Calculated properties

formula, system, theory, remark, result
"freestanding (010)-oriented ZrO2 thin film 6 cation layers thick, cut from the ferroelectric orthorhombic Pca2_1 phase", "spontaneous polarization along c, 2×1 cell, bare surfaces, co-doped with 1 La (on Zr) and 1 H (interstitial) per 54 Å², dopants in the outermost cation plane", LDA on r2SCAN+rVV10 geometries, not checked against measurements, ΔE_sol (host + hexagonal La2O3 + H2O → doped host + monoclinic ZrO2) -2.209 eV per La; doping-induced change in the vacuum level difference (dopant-side surface minus opposite surface) -1.64 eV
a free-standing (010) film of 6 cation layers cut from polar orthorhombic (Pca21) Hf0.5Zr0.5O2, "polar axis c, Hf and Zr in alternate planes, 2×1 cell, bare, doped with 2 La for Hf and 1 O vacancy per 53 Å² cell, dopants in the second cation layer", r2SCAN on r2SCAN+rVV10 geometries, not checked against measurements; includes a move of the O vacancy to the surface, energy to incorporate lanthanum from hexagonal La2O3 while expelling monoclinic HfO2 0.032 eV per La; doping-induced change in the vacuum level difference (dopant-side surface minus opposite surface) -0.72 eV